cubic ordered Rb$_{0.5}$K$_{0.5}$Cl (Fm$\bar{3}$m) was studied in DFT (LDA), where its electron effective mass equals 0.37 m0.

Zn5In2TeSe7 (Cm) was studied in DFT (r2SCAN), where its electron effective mass equals 0.13 m0.

Within DFT (r2SCAN), orthorhombic KRbAg$_2$O$_4$ (Amm2) is found to have an electron effective mass of 1.30 m0.

cubic Ba$_2$PoMnO$_6$ (Fm$\bar{3}$m) was studied in r²SCAN+rVV10 (remark: not the ground state; doubtful), where its electron effective mass equals 0.31 m0.